| crystal | theory | remark | result |
|---|---|---|---|
| a single Ru adatom on one layer of pseudomorphic Pt on Ru(0001) | transition-state theory on PBEsol with r²SCAN+rVV10's prefactor | not checked against measurements; the added element's arrangement is assumed | adatom hop rate per path along the easy diffusion direction at 25 °C 4.7e+09 s⁻¹; adatom hop rate per path along the easy diffusion direction at 100 °C 1.6e+10 s⁻¹; adatom hop rate per path along the easy diffusion direction at 250 °C 6.1e+10 s⁻¹ |
| a single Mo adatom on Cu(111) with Ge in a quarter of its top layer | transition-state theory on RPBE with r²SCAN+rVV10's prefactor | not checked against measurements; the added element's arrangement is assumed; only a scale, as the barrier is under 3 kT | adatom hop rate per path along the easy diffusion direction at 250 °C 1.4e+11 s⁻¹; adatom hop rate per path along the easy diffusion direction at 400 °C 2.5e+11 s⁻¹ |